First-principles data

tetragonal HfCO4 [I4_1/amd, #141] by PBE => ΔHf -2.2 eV per atom
tetragonal EuCuOSe [P4/nmm, #129] by r²SCAN => ΔHf -1.9 eV per atom